crystal	space group	case	method	volume [Å³/atom]
InScO3	P63/mmc	-0.5% biaxial strain parallel to (0001)	MACE-MPA-0 (machine-learned potential)	13.1